DFT results

Calculations on trigonal HgSn₂As₂(101̄0) (space group #164) with r2SCAN+rVV10 yield a work function of 4.3 eV.

Calculations on FeB-type TiSi(211) (space group #62) with DFT-r2SCAN yield a work function of 4.1 eV.

Calculations on tetragonal NbSe₄(110) (space group #124) with DFT-r2SCAN yield a work function of 4.2 eV.

Calculations on orthorhombic Zr₃O(110) (space group #74) with DFT-r2SCAN yield a work function of 3.6 eV.

With DFT-r2SCAN, we obtain for the (001) surface of YCo2Cu3 (space group Pmma) a work function of 4.0 eV.

With r2SCAN+rVV10, we obtain for tetragonal Co₄Pd(121) (space group #87) a work function of 5.0 eV.

Calculations on tetragonal TaNb₄Fe₄Si₄(210) (space group #87) with DFT-r2SCAN yield a work function of 4.2 eV.

Calculations on orthorhombic LiZr₂Co₄Pd₂In₃(110) (space group #71) with DFT-r2SCAN yield a work function of 4.0 eV.

Calculations on hexagonal Zr₂N₂Te(0001) (space group #194) with r2SCAN+rVV10 yield a work function of 5.2 eV.

Calculations on rhombohedral ScZrS₂(101̄4) (space group #166) with r2SCAN+rVV10 yield a work function of 3.0 eV.

Calculations on the (0001) surface of Sr2N (space group R-3m) with r2SCAN+rVV10 yield a work function of 3.4 eV.

With DFT-r2SCAN, we obtain for hexagonal MnFe₅(101̄0) (space group #186) a work function of 4.0 eV.

Calculations on the (210) surface of tetragonal Mo5Si3 (space group I4/mcm) with DFT-r2SCAN yield a work function of 4.5 eV.

With DFT-r2SCAN, we obtain for orthorhombic Pr₃Ni₄As₄(013) (space group #71) (no spin) a work function of 3.1 eV.

Calculations on the (100) surface of Fe2RhPd (space group I4/mmm) with DFT-r2SCAN yield a work function of 4.8 eV.

Calculations on the (310) surface of RuOs2O6 (space group Pnnm) with DFT-r2SCAN yield a work function of 5.3 eV.